{"formula": "splitting of the silicon–nitrogen bond of Si(NH2)2-NH in the Si(NH2)2NH(SiH2NH)3 ring, a molecular model of silicon nitride, through H3O⁺-mediated acid hydrolysis in water", "case": "associative pathway, 3 additional explicit waters, etchant concentration 1 mol/L", "xc": "PBE0-D3(BJ)/SMD//B3LYP-D4", "remark": "this method missed its lab check", "ΔG(INT3, adduct) vs. separated reactants at 25 °C [kJ/mol]": -40.5, "G_rel of the 4th intermediate (adduct, 25 °C, separated reactants as reference) [kJ/mol]": -39.8, "Gibbs free energy of the fourth transition state (Si-N bond cleavage) relative to the separated reactants at 25 °C [kJ/mol]": -29.0, "ΔG of the product complex vs. separated reactants (25 °C) [kJ/mol]": -104.4}
{"formula": "sapphire (alumina)", "case": "Si_Al–Si_Al center, charge +1, spin 1/2, about C1 symmetry, nucleus: Al with 6 O at 1.84 to 1.98 Å, 3.36 Å from the atom with the most spin", "xc": "DD-PBE0 on HSE06 geometries", "remark": "this charge is never the stable one", "e²qQ/h of ²⁷Al [MHz]": 2.82, "atomic spin population (Voronoi partitioning) [electrons]": 0.005}
{"formula": "amorphous HfO2 with 6.7 OH per nm²", "case": "band of the O-H stretch of hydrogen-bonded OH bonded to Hf (one mode per cell) at the reacting site before the step O-H* + HfCl4 → O-HfCl3* + HCl, 1.2 nm² cell", "xc": "r2SCAN+rVV10", "remark": "one small patch, and a learned potential made the glass", "d_avg of the bonds involved in the stretching mode [angstrom]": 0.970, "longitudinal interatomic force constant (Cartesian IFC) of the bond [eV/Å²]": 45.8, "hydrogen-bonded H···O separation [angstrom]": 2.19}
{"formula": "α-cristobalite SiO2(101) with a single-silanol density of 4.9 nm⁻²", "case": "band of the symmetric C-H stretch of CH3 bonded to Hf (one mode per cell) at the reacting site after the step O-H* + HfCp2Me2 → O-Hf(C5H5)2Me* + CH4, cell area 1.6 nm²", "xc": "r2SCAN+rVV10", "remark": "the product may have lower forms", "d_avg of the bonds involved in the stretching mode [angstrom]": 1.098, "longitudinal interatomic force constant (Cartesian IFC) of the bond [eV/Å²]": 29.3}
{"formula": "Ta2N", "sg": "P-31m", "case": "Cr on Ta's site", "xc": "r2SCAN meta-GGA", "net Bader charge of chromium [e]": 0.73, "Cr site moment, m(Cr) [μ_B]": 2.48, "relaxation volume [Å^3]": -3.1, "shortest chromium-nitrogen distance [angstrom]": 2.07}
{"formula": "Mg interstitial in a-Ta3N5", "case": "+2 charge state, average over supercells", "xc": "r2SCAN meta-GGA", "remark": "a learned potential made the glass", "Mg Bader charge, transition-state configuration of migration [e]": 1.71, "transition-state total magnetic moment for migration [μ_B]": 0.0, "d_NN(Mg) at the migration transition state [angstrom]": 1.92, "deformation energy of the glass at the diffusion transition state [eV]": 2.26}
{"formula": "niobium", "sg": "Im-3m, cubic", "case": "titanium replacing niobium at the pure edge (1/2)⟨111⟩ dislocation, 1/2⟨111⟩(110) slip system, dislocation line along ⟨112⟩, one defect every 8.0 Å along the dislocation", "xc": "DFT (PBEsol)", "nearest-neighbor distance of Ti in the bulk [angstrom]": 2.84, "Löwdin atomic charge on Ti (bulk) [e]": 0.40}
{"formula": "In-Ga-Zn oxide (amorphous, 10:1:1 metal atomic ratio)", "case": "O atom (neighbours Zn at 2.02 Å (which has 5 O), In at 2.12 Å (6 O), In at 2.12 Å (5 O), In at 2.33 Å (6 O)), sample 5, generated by quenching, no defect introduced, smeared by 1 eV, energy axis anchored to the peak position measured for ZnO", "xc": "r2SCAN with half a core hole", "remark": "such values missed their lab check; a learned potential made the glass", "leading-edge position of the O K-edge XAS at σ_abs = 0.25 Mb [eV]": 531.43, "centroid energy of the O K-edge absorption spectrum between 528 and 548 eV [eV]": 538.52, "O K-edge NEXAFS peak position (1st of 2) [eV]": 533.0, "O K-edge XAS peak position (peak 2 of 2) [eV]": 537.8}